DFT results

| compound | symmetry | system | functional | remark | result |
|---|---|---|---|---|---|
| Sb4S3Te3 | - | point defect I_Te (site 1 of 3) in a sheet, 1/6 substitution | PET-OMat-S (machine-learned potential) | - | substitution energy 0.03 eV |
| Fe2PCl | P4mm | 2D form, layer count 2 | rev-vdW-DF2 | doubtful | work function 5.60 eV |
| ZrHfN2(110) | P4/mmm | t_film = 9.0 Å | GGA-PBEsol | - | density of states within about 0.2 eV of the Fermi level 0.396 states/eV per atom |
| Janus SnSSe | - | 2D form, layer count 4 | HSE06@PBE | doubtful | electron affinity 5.77 eV |
| CdSiBi2(110) | I-42d | t_film = 9.2 Å | HSEsol | - | electron affinity 4.12 eV |
| Y2Sc6AlInN10 | P1 | - | LDA | - | energy of formation -1.89 eV per atom |
| MgSn2Pb2Se3Te2 | Cm | - | GGA-PBE | - | calculated band gap 0.42 eV |
| Ga5Al3N8 | Cm | point defect Cd_Ga (site 3 of 4), 1/10 substitution | GGA-PBEsol | doubtful | net spin moment of the cell 0.433 μB; largest spin moment on one atom 0.089 μB |
| MgZnO2 | R-3m | point defect Ga_Zn, in-plane biaxial strain of +1%, (0001) orientation (pseudocubic {111}), 1-in-7 substitution | GGA-PBE | - | substitution energy 1.09 eV |
| A15 Mo3Ir | - | point defect Co_Ir, 1/8 substitution | MACE-MPA-0 (machine-learned potential) | - | substitution energy 0.76 eV |
| CrPtTe2(11-20) | P-3m1 | t_film = 4.2 Å | LDA | - | density of states within about 0.2 eV of the Fermi level 0.530 states/eV per atom; largest spin moment on one atom 2.639 μB |
| YCoGa5 | P4/mmm | point defect Ca_Y, 1/4 substitution | GGA-PBEsol | doubtful: it includes the strain energy of another functional's geometry | substitution energy 0.93 eV |